Computed values

ZrOsP(11-21) surface [P-62m, No. 189]; RPBE; adsorption energy of intact N2 (RPBE) -0.18 eV
W4TcP5(31-1) surface [C2, No. 5]; RPBE; adsorption energy of intact N2 (RPBE) -0.65 eV
TbRuSi [P4/nmm], (001) surface; RPBE; adsorption energy of intact N2 (RPBE) -0.30 eV
TiV2Ru5Ge2(11-20) surface [R3m, No. 160]; RPBE; adsorption energy of intact N2 (RPBE) -0.64 eV